optB88-vdW gives Hf3TiC4 (space group Pmmm) a DOS within ~0.4 eV of E_F of 0.146 states/eV per atom.

DFT (PBEsol) gives the neutral Al vacancy (12-fold site) in CoAl3 (space group P-3m1) (periodic cell with 36 atoms) a DOS within ~0.4 eV of E_F of 0.611 states/eV per atom, a spin polarization near the Fermi level of -18.46 % and a maximum site-projected spin moment of 0.536 μB.